According to DFT (PBEsol), the band of the antisymmetric C-H stretch of CH3 bonded to Si (10 modes per cell) at the reacting site after the step O-H* + SiMe3(NMe2) → O-SiMe3* + HNMe2 on α-cristobalite SiO2(101) with a trimethylsiloxy grafting density of 2.4 nm⁻² and 2.4 OH groups per nm² (slab model with a cell area of 1.6 nm²) (remark: not checked against measurements; one of several forms of this termination; the product may have lower forms; rough, from few k-points) has an infrared intensity (per cell, summed over both in-plane directions) of 28 km/mol.

According to ωB97X-D3(BJ), the ligand redistribution WH3(O)Cl(g) + SiH4(g) → WH4(O)(g) + SiH3Cl(g) has a reaction entropy at 298 K and 1 bar of 17.3 J/(mol K) and a zero-point contribution to the reaction enthalpy of -1.8 kJ/mol.

At the DFT (r2SCAN) level, hexagonal Ti2AlC (P6_3/mmc, #194) (MAX phase, uniaxial tension along [10-10], all other stress components relaxed) (remark: past the first instability in r2SCAN) shows a volume change (at 15% tensile strain) of 9.8 %, a volume change (at 17.5% tensile strain) of 11.2 %, a volume change (at 20% tensile strain) of 12.5 %, a volume change (at 22.5% tensile strain) of 13.8 % and a volume change (at 25% tensile strain) of 14.6 %.

According to harmonic transition-state theory on rev-vdW-DF2, the splitting of adsorbed Al(C2H5)2Cp into adsorbed Al(C2H5)Cp and adsorbed C2H5 on Al/Co-terminated CoAl(110) (remark: this method missed its lab check on barriers; an adsorbate's ring lies on the surface, and has nearly left its metal; the program warned about an electronic state) has a log10 of the forward rate constant in s⁻¹ (200 °C) of 13.0, a log10 of the forward rate constant in s⁻¹ (300 °C) of 13.0, a log10 of the forward rate constant in s⁻¹ (400 °C) of 12.9 and a log10 of the backward rate constant in s⁻¹ (300 °C, per site at unit coverages) of 9.1.

At the r2SCAN+rVV10 level, a gain peak (mostly the O-H stretch of OH bonded to three Rh) in the infrared difference spectrum (after less before, reacting groups only, field normal to the surface, 20 cm-1 line width) of the step H2O → OH* + H* (H2O dissociates at a bond to H) on bare Rh(111) (1.0 nm² cell) (remark: such values missed their lab check in r2SCAN+rVV10; the product may have lower forms) shows a harmonic wavenumber of 3749 cm-1.

At the r2SCAN ΔSCF on r2SCAN+rVV10 geometries level, a C atom (in a molecule with no bond to the surface; bonded to H, O and C) of intact adsorbed benzaldehyde on (OH + H)/Si(100)-(2×1) (one pair per dimer, all OH on one side of the row) (coverage 0.85 × 10¹⁴ cm⁻²) (remark: not checked against measurements; the surface is metastable, as it has a lower form; at best metastable, as a reacted form is lower; less sure, as electrons probably drifted into a level that the hole pulls down; a charge-transfer final state, so the main line may lie higher) shows a core-level C 1s binding-energy shift (relative to C bonded to H, O and C in gaseous benzaldehyde) of -1.82 eV and a final-state (screening) part of the C 1s shift (relative to C bonded to H, O and C in gaseous benzaldehyde) of -2.90 eV.

At the HSE06 on r2SCAN+rVV10 geometries level, antipolar orthorhombic Pbca HfO2 with an aluminum cation fraction of 12.5% and a compensating oxygen-vacancy concentration of 3.12% of O sites (lattice-matched to the polar phase's (111) plane under +2% biaxial strain, own minimum-energy orientation, cation disorder from a single Hf28Al4O62 SQS) (remark: not checked against measurements) shows a theoretical band gap (counting any defect levels) of 5.68 eV.

At the PBEsol on HSE06 geometries level, the (Fe_Ga + P_N) complex in GaN (charge -1, spin 2, about Cs symmetry, nucleus: Ga with 3 N at 1.95 Å and 1 P at 2.20 Å, 3.75 Å from the atom with the most spin) (remark: the isotropic part lacks core polarization) shows an isotropic ⁶⁹Ga hyperfine coupling a of -11.8 MHz and an axial ⁶⁹Ga hyperfine coupling b (A∥ = a + 2b) of 0.19 MHz.